* ordered BaHf0.5Zr0.5SiO5 [P-1]: DFT-r2SCAN (remark: doubtful: the cell and its end members may not have kept one structure) alloy formation enthalpy from the C2/c parent compounds BaHfSiO5 and BaZrSiO5 -8.839 meV/atom